O vacancy near the a-Al₂O₃/ZnO(112̄0) interface, 5.5 Å into the ZnO from interface 1, site bonded to 4 Zn by HISS (remark: one site in one model; shallow levels aren't counted) -> stable charge with the Fermi level at the VBM of ZnO 2 e, stable charge with the Fermi level at the CBM of ZnO 0.00 e